Computed values

When Ni2CuSn intermetallic (Fm-3m, no. 225) (uniaxially strained by +1.2% along [111]) is calculated with WC, the density of states within about 0.2 eV of the Fermi level is 0.571 states/eV per atom and the mean Fermi velocity is 5.963 10⁵ m/s. We ran PBE+D4 on FeB-type LaSi (Pnma, no. 62) (at 3 GPa) and found that its density of states within about 0.2 eV of the Fermi level is 0.811 states/eV per atom. When PbReO3 (P63mc) is calculated with vdW-DF-C09, the density of states within about 0.2 eV of the Fermi level is 0.439 states/eV per atom. We ran DFT-PBE on B2 CoGa (Pm-3m) and found that its density of states within about 0.2 eV of the Fermi level is 0.631 states/eV per atom and its mean Fermi velocity is 2.637 10⁵ m/s. When YHF (F-43m) (at 12 GPa) is calculated with DFT-r2SCAN, the density of states within about 0.2 eV of the Fermi level is 0.350 states/eV per atom and the mean Fermi velocity is 4.933 10⁵ m/s. When HfTi2NiSi4 (Pm) (-1.5% uniaxial strain along [001]) is calculated with DFT-PBEsol, the density of states within about 0.2 eV of the Fermi level is 0.493 states/eV per atom, the energy relative to the unstrained cell is 0.338 meV/atom and the uniaxial stress, positive in tension is -0.632 GPa. We ran DFT-PBEsol on CuInO2 (copper indium oxide) (P3m1, no. 156) and found that its density of states within about 0.2 eV of the Fermi level is 0.428 states/eV per atom and its mean Fermi velocity is 1.965 10⁵ m/s. When a free-standing 2D crystal of GeBiInTe4 is calculated with DFT-PBE, the density of states within about 0.2 eV of the Fermi level is 0.320 states/eV per atom. We ran LAK on HfTaN2 (P4/mmm) and found that its density of states within about 0.2 eV of the Fermi level is 0.365 states/eV per atom and its mean Fermi velocity is 9.970 10⁵ m/s. When WMoN2 (tungsten molybdenum nitride) (P-3m1, no. 164) is calculated with DFT-PBE, the density of states within about 0.2 eV of the Fermi level is 0.447 states/eV per atom and the mean Fermi velocity is 7.223 10⁵ m/s. We ran DFT-PBE on Hg3Sb (mercury antimonide) (Pmmm, no. 47) (at 8 GPa) and found that its density of states within about 0.2 eV of the Fermi level is 0.430 states/eV per atom and its mean Fermi velocity is 9.542 10⁵ m/s. We ran PBE+D3(BJ) on LiGaGe (lithium gallium germanide) (P6_3mc, no. 186) ((0001) in-plane biaxial strain of +2%, no out-of-plane cell relaxation) and found that its density of states within about 0.2 eV of the Fermi level is 0.103 states/eV per atom. We ran DFT-r2SCAN on HfNiSi2 (P4/mmm) and found that its density of states within about 0.2 eV of the Fermi level is 0.418 states/eV per atom and its mean Fermi velocity is 5.371 10⁵ m/s. We ran DFT (LDA) on TiTaSi4 (Amm2) (+1.5% biaxial strain in the (001) plane, other dimensions held) and found that its density of states within about 0.2 eV of the Fermi level is 0.435 states/eV per atom, its energy relative to the unstrained cell is 8.496 meV/atom and its mean in-plane stress, positive in tension is 5.976 GPa. We ran AM05 on body-centered cubic Ag and found that its density of states within about 0.2 eV of the Fermi level is 0.279 states/eV per atom, its mean Fermi velocity is 13.74 10⁵ m/s and its energy relative to the R-3m structure is 28.86 meV/atom. When AgPt intermetallic (P3m1, no. 156) is calculated with DFT-PBEsol, the density of states within about 0.2 eV of the Fermi level is 0.712 states/eV per atom and the mean Fermi velocity is 4.886 10⁵ m/s.